With r²SCAN on r²SCAN+rVV10 geometries, we obtain for Ta_Nb at the 180° (11-20) DW in R3c-LiNbO$_3$ (on the Y wall with the defect in charge state 0 at (0.5, 0.5, 0.5) of the paraelectric parent's rhombohedral cell, one defect every 82 Å² of wall) (remark: not checked against measurements) an E$_{bind}$ (defect–wall, positive when attractive) of 0.046 eV and a magnitude of the defect energy difference between the two domains of 0.000 eV.
Calculations on dissociative ionization of gaseous Co(SiH$_3$)(CO) by electron impact to give Co(CO) + SiH$_3$⁺ + 2 e⁻ with CCSD(T)//ωB97X-D3(BJ) (remark: not checked against measurements) yield a reaction threshold energy from thermochemistry at 0 K of 10.75 eV.
Calculations on an Al atom (bonded to 4 O at 1.69 to 1.79 Å; 4.5 Å into the amorphous Al2O3 from the interface at the Ga face (0001) of Al0.25Ga0.75N) in a stack of Al2O3 on Al0.25Ga0.75N(0001) with HSE06 ΔSCF (remark: atoms' shifts narrowly missed their lab check; one small model of the interface; the glass has partly ordered; the frozen core made Al's shifts 12% off in test molecules; includes this model's interface dipole) yield an Al 2p binding energy shift relative to the average inside the Al$_{0.25}$Ga$_{0.75}$N layer of 0.62 eV.
Calculations on cubic cobalt monosilicide (P2$_1$3) (exactly stoichiometric) with RPBE + transition-state theory with r²SCAN vibrations (remark: the same calculation in r2SCAN missed its lab check on diffusion in compounds; a lower path may exist) yield a local Arrhenius slope −k$_B$ ∂ln D/∂(1/T) at 300 °C for net-transport, non-tracer D of whole formula units of 3.57 eV, a log10 of the mass-transport (not tracer) diffusion coefficient of whole formula units in cm²/s at 100 °C of -48.6, a log10 of the mass-transport (not tracer) diffusion coefficient of whole formula units in cm²/s at 300 °C of -31.9 and a log10 of the mass-transport (not tracer) diffusion coefficient of whole formula units in cm²/s at 400 °C of -27.2.
Calculations on CH$_2$CHCH* → CHCHCH* + H* on the Si-terminated NiSi$_2$(111) surface with r²SCAN+rVV10//rev-vdW-DF2 (remark: the same calculation in rev-vdW-DF2 missed its lab check) yield a reaction barrier measured from the adsorbed reactant of 1.20 eV.
Calculations on a surface Ru atom (bonded to 9 Ru, and to 2 C of the adsorbate; level with the adsorbate-free surface's top heavy atom; one of 2 alike) beside the adsorbed product of the step Ru(EtCp)2 → C14H17Ru* + H* (Ru(EtCp)2 dissociates at a C-H bond of an ethyl's CH3) on clean Ru(0001) (surface coverage 0.99 nm⁻²) with r²SCAN on r²SCAN+rVV10 geometries (remark: the product may have lower forms) yield a ground-state partial charge on Ru from Bader analysis of 0.05 e and a Ru Bader charge (core-hole state, incl. hole charge) of -0.23 e.
Calculations on gaseous HfCp2Br (name: bromobis(cyclopentadienyl)hafnium) with ωB97X-D3(BJ) yield a center-to-ligand d$_{min}$(Hf–C) of 2.448 Å, a longest Hf–C distance from the central atom to a ligand of 2.498 Å, a distance between the hafnium and bromine atoms of 2.555 Å, a bromine–hafnium–cyclopentadienyl angle of 112 degrees and an angle subtended at Hf by the centres of the cyclopentadienyl rings of 136 degrees.
With r²SCAN + Boltzmann transport with a constant mean free path, we obtain for skutterudite BaRu$_4$Sb$_{12}$ (structure optimized with r2SCAN) (remark: not checked against measurements) a [ρ(B) − ρ(0)]/ρ(0) (orbital, B ⊥ J, mean of three axes, Bλ = 100 T nm) of 3.9 %, a [ρ(B) − ρ(0)]/ρ(0) (orbital, B ⊥ J, mean of three axes, Bλ = 1000 T nm) of 75 %, a longitudinal orbital magnetoresistance Δρ/ρ at Bℓ = 100 T nm, averaged over three axes of 1.4 % and a longitudinal orbital magnetoresistance Δρ/ρ at Bℓ = 1000 T nm, averaged over three axes of 16 %.
Calculations on F at the coincidence interface of W(110) with N-terminated TiN(111) (one solute atom per 0.99 nm², matched at 14:13 surface cells, rotated by 0.8°, TiN strained by 0.8% and -2.2%) with r2SCAN meta-GGA (remark: this method missed its lab check; an idealized interface, with no sites tried inside the TiN) yield a Δ(2γ_int) per solute atom in the Rice-Wang model, solute on the TiN fracture surface (negative = embrittling) of -2.33 eV and an areal change in work of separation caused by the solute (negative if embrittling), solute on the TiN fracture surface of -0.38 J m-2.
With ωB97M-V//ωB97X-D3(BJ), we obtain for gaseous TaCl2(NMe2) (name: dichloro(dimethylamido)tantalum) (remark: a ground state's spin is unsure; spin-contaminated) a proportion of Ta 5d character in the vertically ionised molecular orbital of 69 %, a proportion of Ta 6s character in the vertically ionised molecular orbital of 26 % and a hole-orbital RMS radius (vertical ionisation) of 1.6 Å.
With HSE06 (relaxed in HSE06) + transition-state theory with r²SCAN prefactors, we obtain for H interstitial in amorphous In-Zn-O (In:Zn = 1:2) (N = 156 atoms, sample 5) (remark: a learned potential made the glass; the activation energy is too high, to judge by measurements) an activation energy E$_a$ for diffusion of the defect with charge +1 between 100 and 400 °C of 1.31 eV and a log10 of the diffusion prefactor in cm²/s (charge +1, 100 to 400 °C) of -0.5.
Calculations on an O vacancy (charge 0; 2.5 Å into the amorphous SiO2 from the interface; nearest its centre are Si at 1.2 Å, Si at 1.3 Å and O at 2.3 Å) in a stack of SiO$_2$/Si(001) (model 2) with PBEsol on HSE06 geometries (remark: atoms' shifts narrowly missed their lab check; one small model of the interface) yield an initial-state O 1s BE with the defect minus that without it, for one atom 3.5 Å from the defect center of -0.03 eV, an initial-state Si 2p BE with the defect minus that without it, for one atom 3.6 Å from the defect center of 0.07 eV, a defect-induced O 1s core-level binding energy shift (initial-state approximation, mean of 2 atoms at 3.6 Å from the defect centre) of -0.06 eV, an initial-state Si 2p BE shift due to the defect for the atom with the lower of 2 distinct values 3.7 Å from its center of 0.00 eV, a defect-induced Si 2p core-level binding energy shift (initial-state approximation, single atom at 3.7 Å from the defect centre, higher-valued of 2 groups there) of 0.09 eV and a defect-induced Si 2p core-level binding energy shift (initial-state approximation, mean of 2 atoms at 4.0 Å from the defect centre) of 0.07 eV.